At the PBEsol level, Ru2AgCu3 (Amm2) shows a density of states within about 0.2 eV of the Fermi level of 1.152 states/eV per atom.
At the r2SCAN-L level, AuCa₂Sr₂ (C2/m) shows a density of states within about 0.4 eV of the Fermi level of 1.070 states/eV per atom.
According to OFR2, GaMg₃ (Pmmn) (remark: doubtful) has a density of states within about 0.4 eV of the Fermi level of 0.389 states/eV per atom.
According to PBEsol, perovskite bismuth indate(100) surface (Pna2₁) (6.0 Å thick) has a calculated smallest direct gap of 2.400 eV.